Relaxed structures from a DFT study of these cases, among others:
- the reaction 1/2 F2(g) → F(surface) on initially bare Cu(100), after adsorbing 1.0 F per nm²
- the reaction F(g) → F(surface) on initially bare Cu(100), after adsorbing 1.0 F per nm²
- the reaction HF(g) → F(surface) + 1/2 H2(g) on initially bare Cu(100), after adsorbing 1.0 F per nm²
- the removal of one surface atom as Cu(g) on initially bare Cu(100), after adsorbing 1.0 F per nm²
- the removal of one surface atom as CuF(g) on initially bare Cu(100), after adsorbing 1.0 F per nm²
- the removal of one surface atom as Cu(g) on bare Cu(100)
- the reaction 1/2 F2(g) → F(surface) on initially bare Cu(100), after adsorbing 3.9 F per nm²
- the reaction F(g) → F(surface) on initially bare Cu(100), after adsorbing 3.9 F per nm²

They can include metastable forms and reference structures, such as a clean host or a free molecule. Learned potentials proposed many of the starting structures, and made any amorphous part.

The surface at one coverage (Cu80F24, net moment 2.7 μB), relaxed in r2SCAN+rVV10 with the first 32 atoms held:
104
Lattice="10.07 0 0 0 10.07 0 0 0 27" pbc="T T F"
Cu 1.259 1.259 2
Cu 3.776 1.259 2
Cu 6.294 1.259 2
Cu 8.811 1.259 2
Cu 1.259 3.776 2
Cu 3.776 3.776 2
Cu 6.294 3.776 2
Cu 8.811 3.776 2
Cu 1.259 6.294 2
Cu 3.776 6.294 2
Cu 6.294 6.294 2
Cu 8.811 6.294 2
Cu 1.259 8.811 2
Cu 3.776 8.811 2
Cu 6.294 8.811 2
Cu 8.811 8.811 2
Cu 0 0 3.78
Cu 2.518 0 3.78
Cu 5.035 0 3.78
Cu 7.552 0 3.78
Cu 0 2.518 3.78
Cu 2.518 2.518 3.78
Cu 5.035 2.518 3.78
Cu 7.552 2.518 3.78
Cu 0 5.035 3.78
Cu 2.518 5.035 3.78
Cu 5.035 5.035 3.78
Cu 7.552 5.035 3.78
Cu 0 7.552 3.78
Cu 2.518 7.552 3.78
Cu 5.035 7.552 3.78
Cu 7.552 7.552 3.78
Cu 1.246 1.269 5.566
Cu 3.784 1.27 5.562
Cu 6.281 1.269 5.566
Cu 8.819 1.27 5.562
Cu 1.253 3.778 5.576
Cu 3.762 3.781 5.575
Cu 6.288 3.778 5.576
Cu 8.797 3.781 5.575
Cu 1.257 6.29 5.579
Cu 3.783 6.29 5.575
Cu 6.292 6.29 5.579
Cu 8.818 6.29 5.575
Cu 1.253 8.801 5.568
Cu 3.802 8.799 5.568
Cu 6.288 8.801 5.568
Cu 8.837 8.799 5.568
Cu 2.522 9.987 7.21
Cu 7.557 9.987 7.21
Cu 5.006 2.613 7.322
Cu 10.041 2.613 7.321
Cu 2.544 7.503 7.338
Cu 7.579 7.503 7.338
Cu 5.023 0.048 7.365
Cu 10.058 0.048 7.365
Cu 2.511 2.52 7.381
Cu 7.546 2.52 7.381
Cu 2.496 5.01 7.38
Cu 7.531 5.011 7.38
Cu 5.01 5.063 7.406
Cu 10.045 5.063 7.406
Cu 0.028 7.546 7.371
Cu 5.063 7.546 7.371
F 2.657 0.877 8.843
F 7.692 0.877 8.843
F 0.139 1.471 8.924
F 5.174 1.471 8.924
F 0.14 8.957 9.028
F 5.175 8.957 9.028
Cu 1.277 6.195 9.105
Cu 6.312 6.195 9.105
Cu 1.218 3.694 9.189
Cu 6.253 3.694 9.189
Cu 3.705 3.951 9.163
Cu 8.74 3.951 9.163
Cu 3.833 6.414 9.21
Cu 8.868 6.414 9.21
F 2.602 8.129 9.557
F 7.637 8.129 9.558
Cu 1.529 9.658 10.185
Cu 6.564 9.658 10.185
F 2.473 2.861 10.526
F 7.508 2.861 10.526
F 4.924 3.43 10.709
F 9.959 3.43 10.709
F 2.611 5.756 10.79
F 7.646 5.757 10.79
F 0.239 6.816 10.761
F 5.274 6.817 10.761
Cu 3.959 1.732 10.856
Cu 8.995 1.732 10.857
F 2.932 0.098 11.447
F 7.967 0.099 11.447
F 0.308 0.502 11.463
F 5.343 0.502 11.463
Cu 1.782 7.068 11.866
Cu 6.817 7.068 11.866
Cu 4.342 9.04 12.162
Cu 9.377 9.04 12.162
F 3.343 7.571 12.739
F 8.378 7.571 12.738
F 0.871 8.327 12.89
F 5.906 8.327 12.891

The surface at one coverage (Cu80F24, net moment 0.3 μB), relaxed in r2SCAN+rVV10 with the first 32 atoms held:
104
Lattice="10.07 0 0 0 10.07 0 0 0 27" pbc="T T F"
Cu 1.259 1.259 2
Cu 3.776 1.259 2
Cu 6.294 1.259 2
Cu 8.811 1.259 2
Cu 1.259 3.776 2
Cu 3.776 3.776 2
Cu 6.294 3.776 2
Cu 8.811 3.776 2
Cu 1.259 6.294 2
Cu 3.776 6.294 2
Cu 6.294 6.294 2
Cu 8.811 6.294 2
Cu 1.259 8.811 2
Cu 3.776 8.811 2
Cu 6.294 8.811 2
Cu 8.811 8.811 2
Cu 0 0 3.78
Cu 2.518 0 3.78
Cu 5.035 0 3.78
Cu 7.552 0 3.78
Cu 0 2.518 3.78
Cu 2.518 2.518 3.78
Cu 5.035 2.518 3.78
Cu 7.552 2.518 3.78
Cu 0 5.035 3.78
Cu 2.518 5.035 3.78
Cu 5.035 5.035 3.78
Cu 7.552 5.035 3.78
Cu 0 7.552 3.78
Cu 2.518 7.552 3.78
Cu 5.035 7.552 3.78
Cu 7.552 7.552 3.78
Cu 6.287 1.248 5.595
Cu 1.272 1.272 5.572
Cu 3.78 1.259 5.596
Cu 8.797 1.262 5.569
Cu 1.272 3.798 5.555
Cu 3.783 3.776 5.57
Cu 6.298 3.763 5.578
Cu 8.807 3.783 5.563
Cu 1.253 6.291 5.569
Cu 3.774 6.265 5.554
Cu 6.293 6.266 5.563
Cu 8.817 6.291 5.57
Cu 1.268 8.824 5.564
Cu 3.772 8.831 5.582
Cu 6.282 8.818 5.571
Cu 8.805 8.813 5.559
Cu 0.009 0.086 7.259
Cu 2.528 2.546 7.346
Cu 0.039 2.569 7.299
Cu 7.534 2.56 7.345
Cu 2.526 7.529 7.293
Cu 5 7.515 7.277
Cu 7.541 7.489 7.284
Cu 0.024 7.561 7.33
Cu 7.534 10.002 7.347
Cu 2.514 0.01 7.371
Cu 5.017 2.55 7.372
Cu 0.015 5.042 7.373
Cu 2.534 5.013 7.41
Cu 5.038 5.007 7.409
Cu 7.544 5.013 7.394
Cu 4.997 10.059 7.363
F 7.868 1.225 8.783
F 7.375 8.645 8.91
F 0.013 9.126 8.91
Cu 1.27 6.305 9.05
Cu 8.869 3.831 9.083
Cu 6.291 6.322 9.051
Cu 8.814 6.323 9.074
Cu 3.724 6.411 9.118
F 5.211 0.326 9.24
Cu 1.249 3.667 9.188
Cu 3.801 3.841 9.2
F 2.474 0.054 9.327
Cu 6.309 3.724 9.252
F 5.015 7.765 9.934
F 0.043 2.085 10.027
Cu 0.934 9.879 10.403
F 5.033 2.706 10.456
F 2.55 2.783 10.456
F 7.83 3.21 10.621
F 1.925 7.478 10.557
Cu 6.102 9.324 10.551
F 0.791 5.077 10.725
F 6.525 5.481 10.831
F 9.081 7.181 10.764
Cu 8.519 1.433 10.882
F 3.868 5.446 10.876
Cu 3.682 1.364 11.005
F 6.902 0.737 11.431
F 9.452 9.955 11.417
F 6.782 8.131 11.814
F 2.07 0.345 11.868
Cu 0.895 6.559 11.937
F 4.442 9.881 11.88
Cu 5.204 6.139 12.063
Cu 8.013 6.817 12.314
Cu 2.995 8.792 12.455
F 3.984 7.273 12.927
F 9.534 5.957 13.015
F 1.41 7.981 13.045
F 6.588 6.15 13.36
